Crystal	System	Theory	Remark	in-plane strain ε_a imposed through the basal lattice constant (tensile > 0) [%]	c-parameter misfit strain imposed on the film plane (+ tensile, − compressive) [%]
rutile TiO2 with 1 Al for Ti and 1 interstitial H in 8 formula units	lowest arrangement found, (101) film clamped to the lattice of IrO2, space group P1	PBEsol	not checked against measurements; for one orientation of the dopants; the film keeps a shear from its dopants' order	-2.49	7.48